DFT results

[r2SCAN+rVV10] YScInN3 (space group Imm2), (010) surface, 9.4 Å film: ionization potential (IP) = 4.02 eV
[DFT (PBEsol)] MoOs (space group P-6m2), (11-20) surface, 6.9 Å film: electronic DOS in a window of about ±0.2 eV centered on the Fermi energy = 1.007 states/eV per atom
[DFT (PBEsol)] FeNi2Pt2 (space group R-3m), (10-11)-oriented surface, 6.9 Å film: vacuum work function = 5.26 eV
[DFT (LDA)] As2BaPt2Sr (space group P-3m1), point defect Va_Pt×, 24-atom cell, from the pure elements (remark: doubtful: it includes the strain energy of another functional's geometry): formation energy E_f = 1.08 eV
[r2SCAN+D3(BJ)-ATM] AlGa3N2P2 (space group Cm), point defect Va_Ga× (next to 2 N), 32-atom cell: net spin magnetic moment per cell = 1 μ_B, largest single-site spin moment (m_max) = 0.229 μ_B
[DFT (LDA)] Al9Nb2Ti (space group C2/m), (100)-oriented surface, 20.4 Å film: average distance from each atom to its closest neighbor = 2.659 angstrom, film thickness (nucleus to nucleus) = 18.54 angstrom, smallest interatomic separation = 2.593 angstrom
[DFT (PBEsol)] AsSZn (space group Pnma), (010)-oriented surface, 7.4 Å film: conduction band minimum below the vacuum level = 4.34 eV
[DFT (PBEsol)] HfVO4 (space group Cmmm), (010) surface, 13.2 Å film: vacuum work function = 5.05 eV
[LDA (VWN)] AgCl2Li (space group R-3m), (10-10)-oriented surface, 6.5 Å film (remark: doubtful: it includes the strain energy of another functional's geometry): specific surface energy = 0.37 J/m^2
[DFT (PBEsol)] P2Pd (space group C2/c), (001)-oriented surface, 9.9 Å film: average distance from each atom to its closest neighbor = 2.228 angstrom, film thickness (nucleus to nucleus) = 8.672 angstrom, smallest interatomic separation = 2.167 angstrom
[LAK] CdPbSeTe (space group P3m1), (11-20)-oriented surface, 9.2 Å film (remark: doubtful: it includes the strain energy of another functional's geometry): specific surface energy = 0.17 J/m^2
[DFT (PBEsol)] LiPd (space group P-6m2), (11-20)-oriented surface, 5.5 Å film: specific surface energy = 1.37 J/m^2
[DFT (LDA)] ZnS (space group Cm), neutral S vacancy (site 3 of 5), 30-atom cell, S-rich (remark: doubtful: it includes the strain energy of another functional's geometry): formation energy E_f = 4.32 eV
[DFT (PBEsol)] Ni4Co3Pt (space group P4/mmm): electronic DOS in a window of about ±0.4 eV centered on the Fermi energy = 1.252 states/eV per atom, spin polarization around the Fermi energy = -62.53 %, largest single-site spin moment (m_max) = 1.726 μ_B
[DFT (PBE)] CdAl2, (100) film, about 7 Å thick ({110} on the underlying cubic axes), with Li for the outermost Cd: electronic DOS in a window of about ±0.2 eV centered on the Fermi energy = 0.444 states/eV per atom
[DFT (PBE)] zinc blende AsGa, point defect As_Ga×, 54-atom cell (remark: doubtful): net spin magnetic moment per cell = 0.250 μ_B, largest single-site spin moment (m_max) = 0.023 μ_B